Simulation summary

- GaTiSi (Cmcm): r²SCAN+SOC formation energy from the elements -0.52 eV atom⁻¹
- AlAg<sub>4</sub> (Immm), at 15 GPa: r²SCAN (remark: without LO-TO splitting) maximum zone-center phonon frequency (no LO-TO splitting) 272 cm^-1